First-principles data

* surface-hydroxylated m-ZrO2(-111) (4.5 OH_br/nm²), surface Zr atom (bonded to 7 O; 1.6 Å below the adsorbate-free surface's top heavy atom) beside reacted HCOOH (split into CHO2 (on Zr) and H (on O)), coverage 0.75 per nm²: r2SCAN ΔSCF on r2SCAN+rVV10 geometries (remark: its lab check passed, but had no case like this; other products may be lower; less sure for a transition metal in a compound) Zr 3d5/2 BE shift from the substrate signal -0.22 eV, initial-state component of the Zr 3d5/2 binding energy shift with respect to the substrate line -0.36 eV, final-state component of the Zr 3d5/2 CLS (referenced to the substrate line) 0.14 eV
* amorphous SiO2 surface at a coverage of 4.1 OH per nm², Zr atom (in a molecule with no bond to the surface; bonded to 3 N and 5 C) of intact adsorbed ZrCp(NMe2)3, coverage 0.69 per nm²: HSE06 ΔSCF on r2SCAN+rVV10 geometries (remark: not checked against measurements; one small patch, and a learned potential made the glass; the surface is metastable, as it has a lower form; at best metastable, as a reacted form is lower; less sure for a transition metal in a compound) core-level Zr 3d5/2 binding-energy shift (relative to Zr bonded to 3 N and 5 C in gaseous ZrCp(NMe2)3) 0.87 eV